fcc Al Σ3(111)[1-10] symmetrical tilt grain boundary with H solute, 1 solute atom per 0.83 nm²
functional: RPBE
remark: the same calculation in r2SCAN missed its lab check
segregation energy from an interstitial site in bulk Al (negative if bound) (most stable site): -0.03 eV